Simulation summary

Calculations on the YNi₂Al₂(100) surface (I4/mmm) (5.9 Å film) with r2SCAN+rVV10 yield a WF of 4.14 eV. Calculations on a neutral aluminum-site vacancy (next to 3 As and 1 P) in In₂Al₃PAs₄ (R3m) (40-atom cell) with r2SCAN+D3(BJ) (remark: doubtful: the moment doesn't fit the electron count, so bands are partly filled on this k-mesh) yield a calculated largest spacing between adjacent energy levels near the Fermi level of 0.978 eV and a calculated electronic gap between occupied and empty levels of 0.000 eV. Calculations on PtTiNb₂S₈ (P3m1) with HSE06+D3(BJ) yield a density of states within about 0.4 eV of the Fermi energy of 0.267 states/eV per atom. With DFT-LDA, we obtain for a silicon-for-carbon substitution in Ti₃AlC (Cmcm) (1 in 6) a density of states within about 0.4 eV of the Fermi energy of 0.720 states/eV per atom. Calculations on the (110) surface of CrNiN2 (I-42d) (4.5 Å film) with r²SCAN (remark: doubtful) yield a WF of 4.91 eV. With r2SCAN+rVV10, we obtain for La₃IrO₇ (Cmcm) a density of states within about 0.4 eV of the Fermi energy of 0.221 states/eV per atom, a spin polarisation in the vicinity of the Fermi level of -78.42 % and a largest on-site spin moment of 0.954 μ_B. With r2SCAN+SOC, we obtain for a strontium-for-tantalum substitution (site 1 of 2) in tantalum triselenide (P2₁/m) (1 in 12) (remark: doubtful: it includes the strain energy of another functional's geometry) a substitution energy E_sub of 0.35 eV. Calculations on Sc₄BBrCl₄ (C2/m) with r²SCAN yield a cell parameter a of 16.09 Å, a unit cell dimension b of 3.610 Å and a c of 7.614 Å. With PET-OMat-S (machine-learned potential), we obtain for LaNi4In6 (I-42m) a G_H of 43.96 GPa, a polycrystalline Young's modulus (Hill) of 112.7 GPa, a C11 of 158.5 GPa, a C12 of 40.33 GPa, a C13 of 57.29 GPa and a C33 of 149.3 GPa. Calculations on Ti substituting for Nb (8-fold site) in NaNb3O8 (Ibam) (1 in 6) with DD-PBE0 yield a calculated electronic gap between occupied and empty levels of 0.000 eV, a net spin magnetic moment per cell of 1 μ_B and a largest on-site spin moment of 0.113 μ_B. With r²SCAN, we obtain for a tin-for-tantalum substitution in tantalum disilicide (P3₂12) (1 in 9) a cell parameter a of 4.788 Å, a c of 6.673 Å, a mean dopant–neighbour distance over the 10 closest atoms of 2.829 Å and a volume change per atom of 2.491 %. With vdW-DF-C09, we obtain for a zirconium-for-titanium substitution (site 2 of 2) in Ti₄TaV₃C₄ (R3m) (1 in 8) a density of states within about 0.4 eV of the Fermi energy of 0.801 states/eV per atom. With GGA-PBEsol, we obtain for the InGa₂As₃(100) surface (C2) (6.1 Å film) an E_vac − E_CBM of 4.62 eV. Calculations on a cadmium-for-indium substitution in Cs₂InCl₅ (I4mm) (1 in 4) with DD-r2SCANH yield a calculated largest spacing between adjacent energy levels near the Fermi level of 4.308 eV, a calculated electronic gap between occupied and empty levels of 2.338 eV, a net spin magnetic moment per cell of 1 μ_B and a largest on-site spin moment of 0.202 μ_B. Calculations on TaW₅ (C2/m) with EAM (force field) yield a volume per atom of 16.1 Å^3/atom. Calculations on a thin film exposing the (010) face of TiRh₂ (about 8 Å thick) with r²SCAN yield a calculated bandgap energy of 0.00 eV. Calculations on the TiIn(001) surface (Pmma) (10.2 Å film) with DFT-LDA yield a density of states within about 0.2 eV of the Fermi energy of 1.552 states/eV per atom. With HSE, we obtain for the NaGaSi(11-20) surface (P6₃/mmc) (6.1 Å film) an E_vac − E_CBM of 4.20 eV. Calculations on the CaAg₂In(110) surface (Fm-3m) (7.3 Å film) with HSE yield a WF of 3.50 eV. With DFT-LDA, we obtain for the (10-11) surface of MgHfO3 (R-3) (8.7 Å film) an E_vac − E_CBM of 3.14 eV. Calculations on V2FeGa (Ama2) with PET-OMat-S (machine-learned potential) yield a formation enthalpy of -0.20 eV per atom. With GGA-PBEsol, we obtain for Cu2CdSiSe3Te (Cm) a harmonic mean of the directional hole effective masses of 0.152 mₑ, a G_H of 24.40 GPa, a polycrystalline Young's modulus (Hill) of 65.14 GPa, a Poisson's ratio (Voigt–Reuss–Hill average) of 0.335 and an isotropic aggregate V_P of 4.173 km/s. With GGA-PBEsol, we obtain for ZrAuIn (P-62m) a bulk modulus K of 133 GPa. Calculations on the Mg₂Cd₃SeTe₄(11-20) surface (R3m) (6.8 Å film) with HSE12 yield an ionization energy of 6.15 eV. With GGA-PBEsol, we obtain for a neutral nitrogen-site vacancy (site 3 of 4) in Ga₃AlN₂P₂ (P1) (32-atom cell, from the pure elements) (remark: doubtful: it relaxed to a cell whose proportions differ from the given one's by over 8%) an E_form of 2.04 eV. With GGA-PBEsol, we obtain for the YPd₃Au₄(100) surface (Immm) (5.9 Å film) a density of states within about 0.2 eV of the Fermi energy of 0.492 states/eV per atom. Calculations on the La₃FeAu(010) surface (C2/m) (5.7 Å film) with r²SCAN yield a mean NN distance of 2.614 Å, a slab thickness d between the centres of the outermost atoms of 5.032 Å and a shortest interatomic contact of 2.131 Å. With HSE, we obtain for a neutral silver-site vacancy in Mg₈YAg₄ (C2/m) (26-atom cell) a density of states within about 0.4 eV of the Fermi energy of 0.449 states/eV per atom. Calculations on the (100) surface of ScZr2Ni2 (P4/mbm) (14.5 Å film) with HSE12s yield a calculated bandgap energy of 0.00 eV. Calculations on a (100) film of Mg2Zn2Al (about 13 Å thick (on the ordered crystal's own axes)) with HISS yield a calculated bandgap energy of 0.00 eV. Calculations on Pd₃S₂ (R32) with r²SCAN yield a calculated bandgap energy of 0.00 eV. With HSE, we obtain for a neutral chromium-site vacancy in CrPt₃ (I4/mmm) (32-atom cell, Cr-rich) (remark: doubtful: it includes the strain energy of another functional's geometry) an E_form of 2.43 eV.